With HSE06, we obtain for O interstitial in amorphous In-Ga-Zn-O (In:Ga:Zn = 1:4:1) (site giving a peroxo group in the 0 state, bound through one O to two In at 2.19 and 2.19 Å and through the other to Ga at 1.87 Å and In at 2.27 Å, E_F at the CB edge, μ_O taken from ½O2) (remark: a learned potential made the glass; not checked against measurements, and a related check on crystals missed; a single hole may be bound too weakly; one site in one model; includes a lasting rearrangement of the glass; a lower form of another sort isn't counted) an E^f (q = -1) of -0.54 eV. Calculations on CHCHNH* on Si-terminated NiSi2(111) with optB88-vdW//rev-vdW-DF2 (remark: the same calculation in rev-vdW-DF2 missed its lab check) yield a formation energy relative to CH4(g), NH3(g) and H2(g) of 1.87 eV. Calculations on interstitial hydrogen near the interface between amorphous ZrO2 and the underlying amorphous SiO2 (on the a-SiO2 side, 1.3 Å from interface 1, bonds: 1 O at charge +1, 1 Si at charge -1, Fermi level at the valence band maximum of a-ZrO2, chemical potential from H2 molecules) with r2SCAN (remark: one site in one model; its depth differs with its charge; not checked against measurements) yield a defect formation energy E_f for q = -1 of 3.39 eV. Calculations on the hydrogen interstitial (H_i) in the vicinity of the SiO2–4H-SiC(1-100) interface (1.8 Å into the amorphous SiO2 from interface 1, bonded to 1 O at charge +1, bonded to 1 O at charge -1, Fermi level at the VBM of 4H-SiC, against H2 molecules) with HSE06 (remark: one site in one model; not checked against measurements) yield a defect formation energy E_f for q = +1 of -0.97 eV. With optB88-vdW//rev-vdW-DF2, we obtain for SiHBr2 adsorbed on the (010) surface of ScSi with mixed Sc/Si termination (lattice parameters c < a < b) (remark: the same calculation in rev-vdW-DF2 missed its lab check; the program warned about an electronic state; an adsorbate has partly split; some starts fell apart, so it may be short-lived) a formation energy relative to HBr(g), SiH4(g) and H2(g) of -3.80 eV. With r2SCAN, we obtain for an O vacancy near the interface of SiO2 on Si(111) (1.0 Å into the amorphous SiO2 from interface 2, at a site bonded to 2 Si, Fermi level at the VBM of Si, against O2 molecules) (remark: one site in one model; not converged with the cell's size; not checked against measurements) a defect formation energy E_f for q = +2 of 7.64 eV. Calculations on CH3C(N)NCH(CH)CH2* on Al/Co-terminated CoAl(110) with optB88-vdW//rev-vdW-DF2 (remark: the same calculation in rev-vdW-DF2 missed its lab check) yield a formation energy relative to CH4(g), NH3(g) and H2(g) of 4.78 eV. With r2SCAN+rVV10//rev-vdW-DF2, we obtain for CCHCCHCO adsorbed on Rh(111) (remark: the same calculation in rev-vdW-DF2 missed its lab check; the slab's lower magnetic state isn't used) a formation energy relative to CH4(g), H2O(g) and H2(g) of 6.08 eV. Calculations on one added water molecule (whole or as two hydroxyls) in amorphous In-Zn oxide (In:Zn = 1:1) (at a site beside a void where it rests at charge 0 as two hydroxyls, with O bonded to Zn at 1.96 Å, In at 2.11 Å, and O bonded to In at 2.22 Å, In at 2.23 Å, In at 2.55 Å, Fermi level at the conduction band minimum, against water vapour) with r2SCAN (remark: a learned potential made the glass; not checked against measurements, and a related check on crystals missed; without dispersion; one site in one model) yield an E^f (q = 0) of -1.18 eV. With rev-vdW-DF2, we obtain for the adsorption system SiOC(CH3)(CHC(CH3)(O)) on molybdenum (110) (remark: this method missed its lab check; some starts fell apart, so it may be short-lived) an E_form using CH4, H2O, SiH4 and H2 gases as references of 2.07 eV. Calculations on Sc(CH3CH(CH2)CH3)Cp2 adsorbed on Al/Sc-terminated Al3Sc(111) with rev-vdW-DF2 (remark: this method missed its lab check; a pose with a barely broken bond is lower; some starts fell apart, so it may be short-lived) yield a formation energy relative to Sc(s), CH4(g) and H2(g) of 10.69 eV. With optB88-vdW//rev-vdW-DF2, we obtain for CCCCC adsorbed on Si-terminated tetragonal MoSi2(112) (remark: the same calculation in rev-vdW-DF2 missed its lab check; the surface itself rearranges) a formation energy ΔE_f with respect to gaseous CH4 and H2 of 8.40 eV. With optB88-vdW//rev-vdW-DF2, we obtain for P2* on Al/Rh-terminated RhAl(110) (remark: the same calculation in rev-vdW-DF2 missed its lab check; an adsorbate's atoms are at most weakly bonded to each other) a formation energy ΔE_f with respect to gaseous PH3 and H2 of -1.92 eV. Calculations on O_i in amorphous InGaZnO4 with a low mass density of 4.75 g/cm³ (at a site where it rests at charge 0 as a peroxide ion, with O bonded to Ga at 1.91 Å, In at 2.21 Å, and O bonded to Zn at 2.06 Å, In at 2.22 Å, Fermi level at the conduction band minimum, against ½O2) with HSE06 (relaxed in HSE06) (remark: a learned potential made the glass; not checked against measurements, and a related check on crystals missed; one site in one model; a lower form of another sort isn't counted) yield an E^f (q = -1) of -0.11 eV. Calculations on an interstitial N2 in amorphous InGaZnO_x (In:Ga:Zn = 3:1:2) (void-adjacent site where it sits as molecular N2 in charge state 0, one N bonded to In at 2.56 Å and the other to no metal, E_F at the CBM, relative to N2 gas) with HSE06 (remark: a learned potential made the glass; not checked against measurements; without dispersion; one site in one model) yield an E^f (q = 0) of 1.49 eV. Calculations on N on O's site in amorphous In-Ga-Zn oxide (In:Ga:Zn = 5:1:6) (at an O site originally bonded to Zn at 1.90 Å, Zn at 1.93 Å, In at 2.09 Å, Fermi level at the conduction band minimum, against ½N2 and ½O2) with DD-PBE0 (remark: a learned potential made the glass; not checked against measurements, and a related check on crystals missed; one site in one model) yield an E^f (q = +1) of 5.70 eV and an E^f (q = -1) of 3.75 eV. Calculations on fluorine incorporated in place of oxygen in an amorphous oxide of In, Ga and Zn in the atomic ratio 2:1:1 (O site with nearest neighbors before doping at 1.86 and 1.88 Å (Ga), 2.10 Å (Zn) and 2.14 Å (In), E_C − E_F = 0, energies referred to ½F2 and ½O2) with HISS (remark: a learned potential made the glass; not checked against measurements; one site in one model) yield an E^f (q = +1) of 0.37 eV. With r2SCAN, we obtain for interstitial O in amorphous In-Ga-Zn oxide (In:Ga:Zn = 2:1:3) (at a site where it rests at charge 0 as a peroxide ion, with O bonded to Zn at 1.90 Å, Zn at 2.05 Å, and O bonded to Zn at 2.08 Å, Zn at 2.12 Å, In at 2.14 Å, Fermi level at the conduction band minimum, against ½O2) (remark: a learned potential made the glass; not checked against measurements, and a related check on crystals missed; a single hole may be bound too weakly; one site in one model) an E^f (q = -1) of -0.06 eV. Calculations on CH3CCHC(CH2)O* on Co/Si-terminated CoSi(100) with r2SCAN+rVV10//rev-vdW-DF2 (remark: the same calculation in rev-vdW-DF2 missed its lab check; the slab's lower magnetic state isn't used) yield a formation energy relative to CH4(g), H2O(g) and H2(g) of 5.01 eV. With r2SCAN+rVV10//rev-vdW-DF2, we obtain for CH3C(O)CHC(CH2)O adsorbed on Si-terminated IrSi(011) (axes b < a < c) (remark: the same calculation in rev-vdW-DF2 missed its lab check) a formation energy relative to CH4(g), H2O(g) and H2(g) of 3.74 eV. Calculations on oxygen interstitial defect in a-In-Zn-O, In/Zn = 5/1 (at a site where it rests at charge 0 as a peroxide ion, with O bonded to In at 2.19 Å, In at 2.20 Å, In at 2.64 Å, and O bonded to In at 2.13 Å, In at 2.29 Å, Fermi level at the conduction band minimum, against ½O2) with DD-PBE0 (remark: a learned potential made the glass; not checked against measurements, and a related check on crystals missed; a single hole may be bound too weakly; one site in one model) yield an E^f (q = -1) of 0.54 eV. With RPBE//rev-vdW-DF2, we obtain for TaH adsorbed on Si-terminated TaSi2(10-12) (remark: the same calculation in rev-vdW-DF2 missed its lab check; the surface itself rearranges) a ΔE_form with Ta(s) and H2(g) as reference states of 0.41 eV. Calculations on CN on Ni-terminated δ-Ni2Si(100), indexed with b < a < c with r2SCAN+rVV10//rev-vdW-DF2 (remark: the same calculation in rev-vdW-DF2 missed its lab check) yield a formation energy relative to CH4(g), NH3(g) and H2(g) of 2.12 eV. With r2SCAN, we obtain for F interstitial in amorphous In-Ga-Zn-O (In:Ga:Zn = 4:1:1) (site-averaged, E_F at the CBM, relative to ½F2) (remark: a learned potential made the glass; not checked against measurements) an E^f (q = -1) of -3.00 eV. With RPBE//rev-vdW-DF2, we obtain for Ti(HI)(NH)I* on N/Ti-terminated TiN(100) (remark: the same calculation in rev-vdW-DF2 missed its lab check) a formation energy (reference phases: Ti(s), HI(g), NH3(g), H2(g)) of -1.76 eV. With DD-PBE0, we obtain for one added water molecule (whole or as two hydroxyls) in amorphous In-Ga oxide (In:Ga = 1:1) (at a site beside a void where it rests at charge 0 as two hydroxyls, with O bonded to In at 2.15 Å, Ga at 2.19 Å, In at 2.34 Å, and O bonded to In at 2.21 Å, In at 2.29 Å, Fermi level at the conduction band minimum, against water vapour) (remark: a learned potential made the glass; not checked against measurements, and a related check on crystals missed; without dispersion; one site in one model) an E^f (q = 0) of -0.94 eV. With r2SCAN, we obtain for oxygen interstitial defect in a-Ga-Zn-O, Ga/Zn = 5/1 (at a site where it rests at charge 0 as a peroxide ion, with O bonded to Ga at 2.00 Å, Zn at 2.32 Å, and O bonded to Ga at 1.89 Å, Ga at 1.93 Å, Fermi level at the conduction band minimum, against ½O2) (remark: a learned potential made the glass; not checked against measurements, and a related check on crystals missed; a single hole may be bound too weakly; one site in one model) an E^f (q = -1) of -0.24 eV. With RPBE//rev-vdW-DF2, we obtain for the CHNH/Cu(111) adsorption system (remark: the same calculation in rev-vdW-DF2 missed its lab check) a formation energy relative to CH4(g), NH3(g) and H2(g) of 3.10 eV. Calculations on the CCHCH(O)CH2CC/W(110) adsorption system with RPBE//rev-vdW-DF2 (remark: the same calculation in rev-vdW-DF2 missed its lab check) yield a formation energy relative to CH4(g), H2O(g) and H2(g) of 5.67 eV. Calculations on adsorbed O atom on Ru(10-15) with r2SCAN+rVV10//rev-vdW-DF2 (remark: the same calculation in rev-vdW-DF2 missed its lab check) yield a formation energy ΔE_f with respect to gaseous H2O and H2 of -0.83 eV. With RPBE//rev-vdW-DF2, we obtain for (CH3)3CNH on Si-terminated tetragonal WSi2(112) (remark: the same calculation in rev-vdW-DF2 missed its lab check) a formation energy relative to CH4(g), NH3(g) and H2(g) of 2.79 eV. With DD-PBE0, we obtain for an interstitial O2 in amorphous InGaZnO_x (In:Ga:Zn = 1:2:1) (site next to a void, relaxing at q = 0 to triplet O2 with no O–metal bonds, Fermi level at the CBM, referenced to gas-phase O2) (remark: a learned potential made the glass; not checked against measurements, and a related check on crystals missed; without dispersion; one site in one model; includes a lasting rearrangement of the glass) an E^f (q = -2) of -1.78 eV.